DFT results

| Crystal | Symmetry | Functional | Reflectance (λ = 450 nm) [%] | Reflectance (λ = 550 nm) [%] | Reflectance (λ = 633 nm) [%] | Reflectance (λ = 650 nm) [%] |
|---|---|---|---|---|---|---|
| LiY4Se5 | I4/m | r2SCAN | 8 | 10 | 48 | 54 |
| Ag1 Hf2 Pt9 | #123 | r2SCAN | 61 | 62 | 60 | 59 |
| Er4 In1 Rh1 | #216 | r2SCAN | 56 | 48 | 47 | 49 |
| Y2Zn2Al | Immm | r2SCAN | 47 | 56 | 61 | 61 |
| Pt3 Sb1 Sn2 | #63 | r2SCAN | 59 | 59 | 58 | 59 |
| Be2 Ta2 W1 | #127 | r2SCAN | 48 | 46 | 51 | 53 |
| Ga1 Mn2 W1 | #225 | r2SCAN | 49 | 46 | 47 | 48 |
| Hf1 Mo2 Nb6 | #12 | r2SCAN | 56 | 56 | 58 | 59 |
| Ca2Ag4Ga3Al | P-4m2 | r2SCAN | 64 | 76 | 77 | 77 |
| Ag5GaAl | Cmcm | r2SCAN | 64 | 70 | 71 | 72 |
| Pd1 Ti1 Zn6 | #123 | r2SCAN | 56 | 59 | 54 | 55 |
| Ga3 Hf2 Pd2 | #12 | r2SCAN | 53 | 57 | 57 | 57 |
| Al1 Ge4 La2 Pt3 | #115 | r2SCAN | 47 | 46 | 45 | 46 |
| Pt3 Rh1 Si4 | #6 | r2SCAN | 45 | 42 | 42 | 42 |
| Ga1 Se3 Th4 | #221 | r2SCAN+rVV10 | 38 | 44 | 50 | 51 |
| Au8 Cu2 Zn1 | #12 | r2SCAN | 47 | 64 | 78 | 81 |
| Hf2 Pd2 Zr1 | #127 | r2SCAN | 51 | 60 | 61 | 61 |
| Al8 Ca3 Y1 | #156 | r2SCAN | 57 | 57 | 56 | 56 |
| As1 Ni3 | #82 | r2SCAN | 46 | 53 | 57 | 57 |
| ErZn12 | I4/mmm | r2SCAN | 72 | 66 | 61 | 60 |
| Ag2 Au3 In1 | #59 | r2SCAN | 57 | 82 | 86 | 86 |
| Mg2 Ni1 | #70 | r2SCAN | 66 | 56 | 55 | 56 |
| Cu2 K1 P2 Sc1 | #164 | r2SCAN | 36 | 45 | 47 | 45 |
| Co3 Ir2 | #12 | r2SCAN | 65 | 64 | 64 | 64 |
| Au1 Ba2 Mg1 Pt1 | #129 | r2SCAN | 43 | 46 | 43 | 44 |
| Ag4 Al3 Ca2 | #64 | r2SCAN | 67 | 73 | 74 | 74 |
| Ir1 Sc1 Zr1 | #62 | r2SCAN | 45 | 44 | 48 | 47 |
| Ir1 Mg1 Rh1 V1 | #216 | r2SCAN | 56 | 54 | 55 | 56 |
| Sc1 Zn5 Zr4 | #123 | r2SCAN | 50 | 56 | 54 | 54 |
| Ca2RhIr4B4 | Fmmm | r2SCAN | 43 | 48 | 49 | 49 |
| Ac1 Rh2 Sn1 | #166 | r2SCAN | 52 | 54 | 52 | 51 |
| Ca2 Ge1 In1 | #38 | r2SCAN | 46 | 44 | 50 | 49 |